Calculated properties

| compound | space group | system | theory | remark | result |
|---|---|---|---|---|---|
| gadolinium gallium oxide Gd₃GaO | Pm3̄m | -2.4% uniaxial strain parallel to [001] | HSE12s | not the ground state | density of states within about 0.2 eV of the Fermi level 0.457 states/eV per atom; spin polarisation near the Fermi level 40.58 %; largest spin moment on one atom 7.192 μB; energy relative to the unstrained cell 4.302 meV/atom; uniaxial stress, positive in tension -2.455 GPa |
| Fr₂WOCl₅ | I4mm | at 2 GPa | TASK | - | density of states within about 0.2 eV of the Fermi level 0.480 states/eV per atom |
| Ru-Sn compound RuSn₂ | I4/mcm | +2% (110) biaxial strain | BEEF-vdW | - | density of states within about 0.2 eV of the Fermi level 0.693 states/eV per atom; energy relative to the unstrained cell 9.391 meV/atom; mean in-plane stress, positive in tension 3.588 GPa |
| Zr-Cu-Ga compound Zr₂Cu₃Ga | R3̄m | - | HSE06 | - | density of states within about 0.2 eV of the Fermi level 0.405 states/eV per atom; spin polarisation near the Fermi level -14.33 %; largest spin moment on one atom 0.956 μB |
| PdNiSi2 | Pmc21 | - | rev-vdW-DF2 | - | density of states within about 0.2 eV of the Fermi level 0.254 states/eV per atom |
| Ca-Cu-Sn compound CaCu₂Sn₂ | C2/m | -1.5% strain along the [001] axis, no transverse cell relaxation | PBEsol | - | density of states within about 0.2 eV of the Fermi level 0.370 states/eV per atom; energy relative to the unstrained cell 2.034 meV/atom; uniaxial stress, positive in tension -2.081 GPa |
| Nb-W-Al compound NbWAl | Imma | - | r2SCAN | - | density of states within about 0.2 eV of the Fermi level 0.614 states/eV per atom; Drude plasma energy (mean over directions) 3.612 eV; resistivity times mean free path, ρλ (mean over directions) 15.18 10⁻¹⁶ Ω m² |
| Cu₂GaPSe₄ | I4̄2m | - | LDA | - | density of states within about 0.2 eV of the Fermi level 0.316 states/eV per atom |
| Zr-Cu-Ga compound ZrCu₂Ga | Fm3̄m | -0.75% uniaxial strain parallel to [111] | SCAN+rVV10 | - | density of states within about 0.2 eV of the Fermi level 0.269 states/eV per atom; mean Fermi velocity 8.182 10⁵ m/s; energy relative to the unstrained cell -0.200 meV/atom; uniaxial stress, positive in tension -0.582 GPa |
| Al-Cu compound AlCu | P6/mmm | - | HSEsol | - | density of states within about 0.2 eV of the Fermi level 0.248 states/eV per atom |
| Lu-Ti-Ga compound LuTi₂Ga₄ | I4/mmm | +2.4% uniaxial strain parallel to [001] | PBEsol | - | density of states within about 0.2 eV of the Fermi level 0.817 states/eV per atom; energy relative to the unstrained cell 4.309 meV/atom; uniaxial stress, positive in tension 3.350 GPa |
| β-AuSe | C2/m | +1% uniaxial strain parallel to [001] | rVV10 | - | density of states within about 0.2 eV of the Fermi level 0.132 states/eV per atom; energy relative to the unstrained cell 0.230 meV/atom; uniaxial stress, positive in tension 0.272 GPa |
| Ti₃C₂N | I4/mmm | using the Zr₃C₂N cell parameters | r²SCAN+rVV10+SOC | - | density of states within about 0.2 eV of the Fermi level 0.346 states/eV per atom |
| lanthanum silver oxide La₂Ag₂O₅ | C2/m | at 2 GPa | PBEsol | - | density of states within about 0.2 eV of the Fermi level 0.278 states/eV per atom |
| Ni-Ga-Sn compound Ni₂Ga₂Sn | P3̄m1 | -3% (0001) biaxial strain | LDA | - | density of states within about 0.2 eV of the Fermi level 0.251 states/eV per atom; energy relative to the unstrained cell 19.24 meV/atom; mean in-plane stress, positive in tension -6.952 GPa |
| Zr₂Si₂TeSe | P4mm | -1% (110) biaxial strain | HSE06 | - | density of states within about 0.2 eV of the Fermi level 0.093 states/eV per atom; energy relative to the unstrained cell 2.210 meV/atom; mean in-plane stress, positive in tension -1.842 GPa |
| Ba-Sr-Na compound Ba₂SrNa | F4̄3m | using the Ba₂SrCa cell parameters | AM05+SOC | - | density of states within about 0.2 eV of the Fermi level 1.502 states/eV per atom |
| calcium platinum silicide CaPtSi₂ | P6₃/mmc | using the CaNiSi₂ cell parameters | AM05 | - | density of states within about 0.2 eV of the Fermi level 0.392 states/eV per atom |
| barium platinum gold germanide BaPtAuGe₂ | I4̄m2 | - | HSE06 | - | density of states within about 0.2 eV of the Fermi level 0.472 states/eV per atom |
| W-Pd-Pt compound WPdPt | Cmcm | +1.2% (100) biaxial strain | PBEsol | - | density of states within about 0.2 eV of the Fermi level 0.616 states/eV per atom; energy relative to the unstrained cell 7.789 meV/atom; mean in-plane stress, positive in tension 6.827 GPa |
| tantalum rhodium boride TaRh₂B₄ | Immm | +0.75% uniaxial strain parallel to [001] | r²SCAN+D3(BJ)+SOC | - | density of states within about 0.2 eV of the Fermi level 0.208 states/eV per atom; energy relative to the unstrained cell 0.736 meV/atom; uniaxial stress, positive in tension 3.513 GPa |
| yttrium indium bismuth oxide Y₆InBiO₂ | Fm3̄m | +0.5% uniaxial strain parallel to [110] | LDA | - | density of states within about 0.2 eV of the Fermi level 0.855 states/eV per atom; energy relative to the unstrained cell 0.177 meV/atom; uniaxial stress, positive in tension 0.489 GPa |
| BaSrCo₂Ga₂Sn₄ | Amm2 | using the BaSrPt₂Ga₂Sn₄ cell parameters | rVV10 | - | density of states within about 0.2 eV of the Fermi level 0.706 states/eV per atom |
| Ti-Ag-Sn compound Ti₆AgSn | P6̄m2 | - | MS1 | doubtful: the average over energy may be far from the value at the Fermi level itself, and can even change the other way | density of states within about 0.2 eV of the Fermi level 1.129 states/eV per atom |
| zirconium tungsten sulfide ZrWS₄ | P2/m | - | optB88-vdW | - | density of states within about 0.2 eV of the Fermi level 0.547 states/eV per atom |
| BaMgAu2 | R-3m | - | HSE06 | - | density of states within about 0.2 eV of the Fermi level 0.432 states/eV per atom; mean Fermi velocity 7.317 10⁵ m/s; shear modulus (Hill average) 19.70 GPa; Young's modulus (Hill average) 51.33 GPa; elastic constant C11 82.62 GPa; elastic constant C12 38.31 GPa |
| calcium silver silicide CaAgSi₃ | I4mm | - | r2SCAN | - | density of states within about 0.2 eV of the Fermi level 0.202 states/eV per atom; Drude plasma energy (mean over directions) 5.647 eV; Drude plasma energy (in the basal plane) 6.690 eV; resistivity times mean free path, ρλ (mean over directions) 17.70 10⁻¹⁶ Ω m²; resistivity times mean free path, ρλ (in the basal plane) 13.06 10⁻¹⁶ Ω m² |
| CuGePSe | R3m | - | WC | - | density of states within about 0.2 eV of the Fermi level 0.178 states/eV per atom; mean Fermi velocity 4.099 10⁵ m/s |
| Hf₄AsGeN₂ | P6̄m2 | - | HSE06 | - | density of states within about 0.2 eV of the Fermi level 0.245 states/eV per atom |
| hafnium zirconium carbide Hf₂Zr₂C | P3̄m1 | - | WC | - | density of states within about 0.2 eV of the Fermi level 0.705 states/eV per atom |
| Co-Ni compound CoNi₅ | P4/mmm | +1.6% strain along the [110] axis, no transverse cell relaxation | HSE03 | doubtful: the cell isn't fully relaxed | density of states within about 0.2 eV of the Fermi level 0.462 states/eV per atom; spin polarisation near the Fermi level -58.38 %; largest spin moment on one atom 2.180 μB; energy relative to the unstrained cell 4.370 meV/atom; uniaxial stress, positive in tension -0.469 GPa |
| Mg-Y-Al compound Mg₃Y₄Al | P4/mmm | - | optB86b-vdW | - | density of states within about 0.2 eV of the Fermi level 0.968 states/eV per atom |